{"formula": "ruthenium", "sg": "P63/mmc", "case": "boron interstitial defect, in 1 bar B2H6 + 1 bar H2, provided no compound precipitates", "xc": "RPBE on rescaled r2SCAN geometries", "remark": "the same calculation in r2SCAN missed its lab check on heats of solution", "log₁₀ solubility of B (B/host atomic ratio) at 100 °C": -5.7}
{"formula": "Si2H6 adsorbed on TiN(111), with a full layer of O in the places of the next N", "case": "coverage 1.08 per nm², reacted: split into 2 × SiH3 (on O), 1 Si-Si bond opened", "xc": "vdW-DF2", "remark": "not checked against measurements; an idealized termination; other products may be lower", "adsorption energy with surface reaction, referenced to the gas-phase molecule (exothermic negative) [eV]": -1.45}
{"formula": "gaseous ZnEtPh", "case": "name: ethyl(phenyl)zinc", "xc": "r2SCAN-D4//ωB97X-D3(BJ)", "remark": "not checked against measurements", "vertical IP [eV]": 8.38, "ionization energy (adiabatic) [eV]": 8.04}
{"formula": "silicon oxycarbide (amorphous, 9 at% C, 0 at% H, model formula Si42C10O64)", "case": "one CH4 molecule, site of lowest insertion energy in one supercell, nearest atom of the unperturbed glass 3.49 Å from its center, tightest contact H–O 2.76 Å", "xc": "r2SCAN on r2SCAN+rVV10 geometries", "remark": "not checked against measurements; the glass is a bond-switching model", "energy of solution from the gas phase (negative if energetically favourable) [eV]": -0.10}
{"formula": "gaseous InF2⁻", "case": "singlet, anion of: indium difluoride", "xc": "ωB97X-D3(BJ)", "Hirshfeld charge of the indium atom [e]": 0.01, "net charge on each F atom from Hirshfeld population analysis [e]": -0.50}
{"formula": "non-crystalline SiO2 carrying 4.1 OH per nm² of surface", "case": "surface O atom (bonded to Si, and to Hf of the adsorbate; accepting an H bond from O; 0.4 Å below the adsorbate-free surface's top heavy atom) beside reacted Hf(NEtMe)4 (turned into C12H33HfN4 (with H from the slab, on O)), θ = 0.69 nm⁻²", "xc": "HSE06 ΔSCF on r2SCAN+rVV10 geometries", "remark": "its lab check passed, but had no case like this; one small patch, and a learned potential made the glass; the surface is metastable, as it has a lower form; other products may be lower", "O 1s core-level binding energy (CLBE, from the surface's pre-adsorption vacuum level, aligned to one measured peak) [eV]": 536.31, "O 1s BE shift from the substrate signal [eV]": -1.86}
{"formula": "Ir(cod)Cp adsorbed on Ir(111)", "case": "cod: 1,5-cyclooctadiene", "xc": "optB88-vdW//rev-vdW-DF2", "remark": "the same calculation in rev-vdW-DF2 missed its lab check on binding energies", "free energy of adsorption with harmonic vibrational contributions at 200 °C and 10 Pa [eV]": 0.05, "free energy of adsorption with harmonic vibrational contributions at 300 °C and 10 Pa [eV]": 0.34, "free energy of adsorption with harmonic vibrational contributions at 400 °C and 10 Pa [eV]": 0.63}
{"formula": "amorphous Ga-Zn mixed oxide with a molar Ga-to-Zn ratio of 5:1", "case": "Ga atom (neighbours O at 1.87, 1.89, 1.92, 2.05 and 2.18 Å; nearest metal Zn at 3.08 Å; 2.62 Å from the defect) at interstitial H (charge +1; as a hydroxyl; nearest metals Ga at 2.4 Å, Zn at 2.4 Å, Ga at 2.6 Å, Ga at 3.1 Å and Ga at 3.2 Å)", "xc": "r2SCAN", "remark": "not checked against measurements; a learned potential made the glass; without the cell's charged background, about 0.2 eV higher per unit of positive charge; with the core hole its sign may differ", "initial-state gallium 1s core-electron binding energy minus its mean value in the film without defects [eV]": 0.50, "initial-state ΔBE(Ga 1s) vs. the same atom without the defect [eV]": 0.79}
{"formula": "gaseous Ni(CO)2(NCMe)", "case": "name: (acetonitrile)dicarbonylnickel", "xc": "PBE0-D3(BJ)//ωB97X-D3(BJ)", "remark": "not checked against measurements", "adiabatic electron affinity (EA_a) [eV]": 0.34, "VDE of the anion [eV]": 1.25}
{"formula": "Mo_3 on clean β-Si3N4(0001)", "case": "lowest-energy isomer identified, without surface reaction", "xc": "r2SCAN+rVV10", "remark": "this method missed its lab check; the surface is metastable, as it has a lower form", "per-atom dissociation energy of the supported cluster into isolated adatoms [eV]": 0.04, "formation energy per atom with respect to bulk metal [eV]": 0.84, "cohesive energy per atom of the adsorbed cluster, including its bonding to the surface, vs. free atoms (positive = bound) [eV]": 5.15}
{"formula": "Mg-substituted Pbca HfO2 (antipolar orthorhombic), Mg/(all cations) = 3.12%, compensating O vacancy site fraction = 1.56%", "case": "ε_xx = ε_yy = -3% referred to the polar phase's (111) plane, this phase's own lowest-energy orientation, one SQS realization, Hf31MgO63", "xc": "r2SCAN+rVV10", "remark": "not checked against measurements", "energy relative to the polar orthorhombic Pca2_1 film [meV per formula unit]": -27.0}
{"formula": "loss of PF3 from Pd(PF3)3 to give Pd(PF3)2 in the gas phase", "xc": "r2SCAN-D4//ωB97X-D3(BJ)", "remark": "not checked against measurements", "bond dissociation energy at 0 K [eV]": 1.14}
{"formula": "interstitial O in amorphous In-Ga-Zn oxide (In:Ga:Zn = 2:1:1)", "case": "at a site where it rests at charge 0 as a peroxide ion, with O bonded to Ga at 2.01 Å, In at 2.18 Å, and O bonded to In at 2.20 Å, In at 2.21 Å, In at 2.60 Å", "xc": "DD-PBE0", "remark": "a learned potential made the glass; not checked against measurements, and a related check on crystals missed; one site in one model", "(0/2-) charge transition level below the CBM [eV]": 0.99, "(0/2-) charge transition level above the VBM [eV]": 2.32}
{"formula": "elementary step Si2H6(ads) + I(ads) → SiH3SiH2(ads) + HI(ads) on the Si-terminated (10-12) surface of TaSi2", "xc": "r2SCAN+rVV10//rev-vdW-DF2", "remark": "the same calculation in rev-vdW-DF2 missed its lab check; an adsorbate has partly split; the surface itself rearranges", "activation energy relative to the separately adsorbed reactants [eV]": 1.50}
{"formula": "w-Al0.75Sc0.25N(0001) capacitor (Cu(111) electrodes, shorted, V = 0)", "case": "8 cation monolayers, chemically ordered with zigzag rows of the minor cation, single-domain state, abrupt contacts to fcc Cu strained onto the film", "xc": "r2SCAN+rVV10", "remark": "this method missed its lab check; includes any change in the interface's bonding", "change in electron Schottky barrier height on polarization reversal (P away from minus toward the electrode) [eV]": -0.08, "n-type Schottky barrier shift for P away from the electrode relative to P toward it, rescaled to a thick ferroelectric layer [eV]": -0.08, "effective interfacial screening length [Å]": -0.003}
{"formula": "gas-phase ligand exchange Ir(acac)(cod) + AlH3 → IrH(cod) + AlH2(acac)", "case": "acac: acetylacetonate, cod: 1,5-cyclooctadiene", "xc": "ωB97X-D3(BJ)", "length of the reacting Ir–O bond in the first reactant [Å]": 2.06, "Mayer bond order of the reacting Ir-O bond in the first reactant": 0.87, "q(Ir) (Hirshfeld, reactant 1) [e]": 0.20, "length of the reacting Al–H bond in the second reactant [Å]": 1.59, "Mayer bond index for the Al-H bond that reacts in the second reactant": 0.95, "Hirshfeld charge of the aluminum atom in the second reactant [e]": 0.49}
{"formula": "4H-silicon carbide", "sg": "P63mc", "case": "silicon-site phosphorus paired with the silicon vacancy, 4H polytype, charge -3, on the Si site with 4 C at 1.88 to 1.89 Å and the Si site with 4 C at 1.89 to 1.90 Å, atom: C with 3 Si at 1.77 Å, 2.1 Å from the defect", "xc": "r2SCAN ΔSCF", "remark": "such values missed their lab check", "C 1s XPS chemical shift vs. the equivalent site in the defect-free crystal [eV]": -3.04, "C 1s core-level binding energy shift relative to the average over C sites in the perfect crystal [eV]": -3.07, "initial-state component of the carbon 1s XPS chemical shift, referenced to the same crystallographic site in the defect-free host [eV]": -2.90, "final-state relaxation contribution to the C 1s BE shift from the perfect-lattice value at the same site [eV]": -0.14}
{"formula": "non-crystalline Al2O3 carrying 7.2 OH per nm² of surface", "case": "surface Al atom (bonded to 4 O; 2.9 Å below the adsorbate-free surface's top heavy atom) beside reacted CF2 (turned into CH2F2O (with H2O from the slab, with no bond to the surface)), θ = 0.90 nm⁻²", "xc": "r2SCAN on r2SCAN+rVV10 geometries", "remark": "one small patch, and a learned potential made the glass; the surface is metastable, as it has a lower form; other products may be lower", "ground-state partial charge on Al from Bader analysis [e]": 2.48, "Al Bader charge (core-hole state, incl. hole charge) [e]": 2.94}
{"formula": "hafnium silicate", "sg": "I41/amd", "case": "hafnium-site manganese, most stable configuration of each charge state", "xc": "HSE06", "remark": "the supercell may bias an open shell's anisotropy; not checked against measurements", "change in formation energy per unit tensile biaxial strain in the (001) plane for charge state -2 with the Fermi level at the valence band maximum [meV/%]": -74, "dE^f/dε under [100] uniaxial tension, charge state -2, E_F = E_V [meV/%]": -35}
{"formula": "cleavage of the Si–N bond of the silicon nitride cluster model SiF3-NH2 by HF in aqueous solution", "case": "1 M etchant, 3 more waters treated explicitly, associative channel", "xc": "r2SCAN-D4/SMD//B3LYP-D4", "remark": "this method missed its lab check", "ΔG(separated reactants → reactant complex) at 25 °C [kJ mol⁻¹]": 25.1, "relative Gibbs free energy of TS1 (Si-F bond forming and 2 H transfers, 25 °C, separated reactants set to zero) [kJ mol⁻¹]": 26.6, "Gibbs free energy at 25 °C of adduct intermediate Int1 referenced to the infinitely separated reactants [kJ mol⁻¹]": -12.4, "Gibbs free energy of the second intermediate (adduct) relative to the separated reactants at 25 °C [kJ mol⁻¹]": -56.3, "ΔG(isolated reactants → TS3) at 25 °C with the Si-O bond forming in TS3 [kJ mol⁻¹]": -42.3, "Gibbs free energy change for forming the third intermediate (adduct) from the isolated reactants at 25 °C [kJ mol⁻¹]": -82.9}
{"formula": "Ag2SrSi2", "sg": "I4/mmm", "xc": "HSE06", "remark": "not checked against measurements", "ρ₀λ product along a (constant mean free path approximation) [×10⁻¹⁶ Ω m²]": 17.5, "ρλ along the c axis at constant λ [×10⁻¹⁶ Ω m²]": 12.7, "(ρ₀λ)_avg, average over transport directions, constant mean free path [×10⁻¹⁶ Ω m²]": 15.5}
{"formula": "Li/Si co-substituted wurtzite AlN with cation-site fractions of 8.33% Li and 16.7% Si", "case": "relaxed lattice parameters and positions (zero stress), one Al36Si8Li4N48 SQS, no configurational averaging", "xc": "r2SCAN", "longitudinal acoustic velocity along c (open circuit) [km s⁻¹]": 11.03}
{"formula": "antiferrodistortive strontium titanate", "case": "titanium vacancy, charge -1, spin 1/2, about C1 symmetry, nucleus: O with 1 Ti at 1.76 Å and 4 Sr at 2.58 to 2.71 Å, 3.47 Å from the atom with the most spin", "xc": "HSE06", "remark": "this charge is never the stable one; the state is in doubt; some of the distortion may be the host's own", "p contribution to the site's PAW-sphere spin magnetisation [electrons]": 0.007}
{"formula": "In-Ga-Zn oxide (amorphous, 1:3:2 metal atomic ratio)", "case": "In atom (bonded to 5 O; 2.71 Å from the defect) at an O vacancy holding one H (charge +1; as H on metal; the missing O was bonded to 1 In and 2 Ga; nearest metals Ga at 1.9 Å, Ga at 1.9 Å, In at 2.7 Å, Zn at 3.4 Å and In at 3.5 Å)", "xc": "HSE06 on r2SCAN geometries", "remark": "such values missed their lab check, which had only other elements; a learned potential made the glass", "¹¹⁵In quadrupolar coupling constant C_Q [MHz]": 446}
{"formula": "BHOC(CH3)(CHC(CH3)(O))* → acac* + BH* on Mo(111)", "case": "acac: acetylacetonate", "xc": "harmonic transition-state theory on RPBE//rev-vdW-DF2", "remark": "the barrier may be too low, as DFT didn't follow the whole path", "log10 of the forward rate constant in s⁻¹ at 200 °C": 6.5, "log10 of the forward rate constant in s⁻¹ at 300 °C": 7.6, "log10 of the forward rate constant in s⁻¹ at 400 °C": 8.4, "log10 of the reverse reaction rate per site in s⁻¹ at unit coverages and 300 °C": 4.0}
{"formula": "gaseous WO2Br⁺", "case": "singlet, cation of: bromodioxotungsten", "xc": "ωB97X-D3(BJ)", "harmonic wave number ν̃ of vibration 1 of 6 in order of increasing energy [cm⁻¹]": 200, "harmonic wave number ν̃ of vibration 2 of 6 in order of increasing energy [cm⁻¹]": 202, "harmonic wave number ν̃ of vibration 3 of 6 in order of increasing energy [cm⁻¹]": 325, "harmonic wave number ν̃ of vibration 4 of 6 in order of increasing energy [cm⁻¹]": 398, "harmonic wave number ν̃ of vibration 5 of 6 in order of increasing energy [cm⁻¹]": 1074, "harmonic wave number ν̃ of vibration 6 of 6 in order of increasing energy [cm⁻¹]": 1131}
{"formula": "1T-hafnium disulfide", "case": "hafnium-site germanium, μ_i = μ_i(pure element) for every species", "xc": "r2SCAN+rVV10 with HSE06 band edges", "remark": "not checked against measurements", "formation energy for E_F in the middle of the band gap [eV]": 5.31, "favored charge state for the Fermi level at the gap center [e]": 0.00}
{"formula": "gas-phase reaction Al(CH3CH(CH2)CH3)2(iPr-amd) → Al(CH3CH(CH3)NC(CH3)NCHCH3)(CH3CH(CH2)CH3)2 + CH3", "case": "iPr-amd: N,N'-diisopropylacetamidinate", "xc": "optB88-vdW//PBE0-D3(BJ)", "remark": "not checked against measurements", "enthalpy of reaction at 298 K [kJ mol⁻¹]": 295.9}
{"formula": "Nb", "sg": "Im-3m", "case": "free-standing 0.57 nm diameter [111] nanowire, 4 atoms per repeat, 300 K, current along the wire", "xc": "RPBE on rescaled r2SCAN geometries", "remark": "not checked against measurements", "ballistic conductance G with a rigid -0.2 eV shift of the Fermi level [G₀]": 4.10, "ballistic conductance G with a rigid -0.1 eV shift of the Fermi level [G₀]": 4.66, "ballistic conductance G with a rigid +0.1 eV shift of the Fermi level [G₀]": 4.88, "ballistic conductance G with a rigid +0.2 eV shift of the Fermi level [G₀]": 6.01}
{"formula": "gas-phase ion-pair formation e⁻ + Ru(OMe)2 → Ru(OMe)⁺ + OCH3⁻ + e⁻", "xc": "PBE0-D3(BJ)//ωB97X-D3(BJ)", "remark": "not checked against measurements", "thermodynamic threshold energy at 0 K [eV]": 9.23}
{"formula": "gas-phase negative ion formation via e⁻ + AlCl2(AsH3) → AlCl(AsH3)⁻ + Cl", "xc": "B2GP-PLYP-D3(BJ)//ωB97X-D3(BJ)", "remark": "not checked against measurements", "thermodynamic threshold energy at 0 K [eV]": 3.14}
{"formula": "clean W(100)", "case": "one impact of a neutral 8 eV He atom, incident along the normal, on a line that passes 1.45 Å from W at the top and 1.70 Å from W at the top, slab at 0 K, at the moment of the greatest force on the projectile", "xc": "r2SCAN molecular dynamics", "remark": "one trajectory, not a mean", "force acting on the projectile [eV/Å]": 10.2, "projectile–W nearest-neighbor distance [Å]": 1.48, "height of the topmost host atom minus that of the projectile [Å]": 0.10, "kinetic energy of the projectile [eV]": 1.49}